formula & case & functional & remark & Zn 2p3/2 binding energy (referenced to the vacuum level of the adsorbate-free surface, calibrated to one measured line) [eV] \\
\hline
ZnO(0001) (wurtzite, hydroxylated, 5.6 bridging OH/nm²) & surface Zn atom (bonded to 4 O; 1.3 Å below the adsorbate-free surface's top heavy atom; one of 4 alike) beside intact adsorbed C2H4, θ = 0.92 nm⁻² & PBEsol ΔSCF on r2SCAN+rVV10 geometries & the slab has an unscreened polarization field; the slab's own field lowers the top's lines by roughly 0.2 eV against the substrate's; its calibration, in a metal, may not carry over; a bond of the surface opens & 1024.47 \\